Calculated properties

* NdPd2As2 in I4/mmm: revTPSS density of states N(E) averaged over approximately E<sub>F</sub> ± 0.2 eV 0.901 states/eV per atom, electron spin polarization in an energy window around E<sub>F</sub> 58.80 %, largest local magnetic moment (spin contribution) 3.040 μB
* Mn<sub>2</sub>AlP<sub>3</sub> in No. 187, at 9 gigapascals: DFT-PBEsol density of states N(E) averaged over approximately E<sub>F</sub> ± 0.2 eV 0.748 states/eV per atom
* Sn<sub>2</sub>Si<sub>5</sub>Ge in No. 156, under uniaxial strain of -1% in the [11-20] direction: revTPSS density of states N(E) averaged over approximately E<sub>F</sub> ± 0.2 eV 0.072 states/eV per atom
* TiSSe in No. 156: DFT (LDA) density of states N(E) averaged over approximately E<sub>F</sub> ± 0.2 eV 0.274 states/eV per atom, mean carrier speed at the Fermi energy 3.935 10⁵ m/s
* NbAlB<sub>4</sub> in No. 47, +2.4% equibiaxial strain in (100), other strain components zero: r2SCAN+rVV10 density of states N(E) averaged over approximately E<sub>F</sub> ± 0.2 eV 0.213 states/eV per atom
* Ru<sub>3</sub>Ge in No. 221: DFT-PBE density of states N(E) averaged over approximately E<sub>F</sub> ± 0.2 eV 1.754 states/eV per atom, mean carrier speed at the Fermi energy 2.510 10⁵ m/s
* RuNi<sub>3</sub>Ge<sub>4</sub> in No. 6, under uniaxial strain of +3.6% in the [001] direction: DFT-PBE density of states N(E) averaged over approximately E<sub>F</sub> ± 0.2 eV 0.291 states/eV per atom
* AgIn<sub>2</sub> in No. 166: AM05 density of states N(E) averaged over approximately E<sub>F</sub> ± 0.2 eV 0.377 states/eV per atom, mean carrier speed at the Fermi energy 11.48 10⁵ m/s, orientationally averaged unscreened plasma frequency 9.804 eV, Drude ħω_p (ab-plane component) 9.912 eV, ħω_p,c 9.583 eV, direction-averaged resistivity scaling figure of merit (ρ<sub>0λ</sub>) 7.426 10⁻¹⁶ Ω m²
* ZrTaTe4 in P-3m1, -0.75% uniaxial strain along [11-20]: DFT-PBE density of states N(E) averaged over approximately E<sub>F</sub> ± 0.2 eV 0.548 states/eV per atom
* AuMnC<sub>2</sub>O<sub>6</sub> in No. 148, at 20 gigapascals: DFT (r2SCAN) density of states N(E) averaged over approximately E<sub>F</sub> ± 0.2 eV 0.280 states/eV per atom, electron spin polarization in an energy window around E<sub>F</sub> 99.69 %, largest local magnetic moment (spin contribution) 3.587 μB
* Ni<sub>3</sub>AgCu<sub>2</sub>In<sub>2</sub> in No. 25: MS2 density of states N(E) averaged over approximately E<sub>F</sub> ± 0.2 eV 0.598 states/eV per atom
* TiNb3Co4 in P4/mmm, -1% biaxial strain in the (001) plane: PW91 density of states N(E) averaged over approximately E<sub>F</sub> ± 0.2 eV 0.924 states/eV per atom, electron spin polarization in an energy window around E<sub>F</sub> 38.28 %, largest local magnetic moment (spin contribution) 1.308 μB
* Sr2PdZnSi6 in Cm, No. 8, at a pressure of 20 GPa: DFT-PBE density of states N(E) averaged over approximately E<sub>F</sub> ± 0.2 eV 0.215 states/eV per atom
* TaVC<sub>2</sub> in No. 187: WC density of states N(E) averaged over approximately E<sub>F</sub> ± 0.2 eV 0.568 states/eV per atom, mean carrier speed at the Fermi energy 4.492 10⁵ m/s
* hcp Ag in No. 194, -3% equibiaxial strain in (0001), other strain components zero: DFT (LDA) (remark: doubtful) density of states N(E) averaged over approximately E<sub>F</sub> ± 0.2 eV 0.282 states/eV per atom, total energy per atom referenced to zero strain 32.18 meV/atom
* FeCo<sub>2</sub>Pd in No. 99: DFT-PBE density of states N(E) averaged over approximately E<sub>F</sub> ± 0.2 eV 0.865 states/eV per atom, mean carrier speed at the Fermi energy 3.342 10⁵ m/s, electron spin polarization in an energy window around E<sub>F</sub> -62.37 %, largest local magnetic moment (spin contribution) 2.805 μB
* Ag<sub>3</sub>Cu<sub>2</sub>NiSn<sub>2</sub> in No. 6, -1.5% (001) biaxial strain: DFT-PBE density of states N(E) averaged over approximately E<sub>F</sub> ± 0.2 eV 0.384 states/eV per atom, total energy per atom referenced to zero strain 2.637 meV/atom, half-trace of the in-plane stress tensor (compression negative) -1.562 GPa
* PbCdTe2 in P-6m2: r2SCAN+rVV10 density of states N(E) averaged over approximately E<sub>F</sub> ± 0.2 eV 0.265 states/eV per atom
* CoPd<sub>2</sub>NiGe<sub>4</sub> in No. 6, -1% (001) biaxial strain: DFT-PBEsol density of states N(E) averaged over approximately E<sub>F</sub> ± 0.2 eV 0.307 states/eV per atom, total energy per atom referenced to zero strain 2.082 meV/atom, half-trace of the in-plane stress tensor (compression negative) -2.315 GPa
* Nb<sub>2</sub>CS in No. 26, at 4.5 gigapascals: optB88-vdW density of states N(E) averaged over approximately E<sub>F</sub> ± 0.2 eV 0.289 states/eV per atom
* NbH in I4/mmm, +1.5% biaxial strain in the (001) plane: DFT (LDA) density of states N(E) averaged over approximately E<sub>F</sub> ± 0.2 eV 0.482 states/eV per atom, mean carrier speed at the Fermi energy 5.165 10⁵ m/s
* Fe<sub>2</sub>Co<sub>4</sub>InAl in No. 166: DFT (LDA) (remark: doubtful) density of states N(E) averaged over approximately E<sub>F</sub> ± 0.2 eV 0.325 states/eV per atom, electron spin polarization in an energy window around E<sub>F</sub> 28.82 %
* WVAs<sub>2</sub>Cl<sub>2</sub> in No. 187, at 2 gigapascals: PBE+D3(BJ) density of states N(E) averaged over approximately E<sub>F</sub> ± 0.2 eV 0.602 states/eV per atom
* MgIn3 in Pm-3m: DFT-PBEsol density of states N(E) averaged over approximately E<sub>F</sub> ± 0.2 eV 0.387 states/eV per atom, mean carrier speed at the Fermi energy 12.68 10⁵ m/s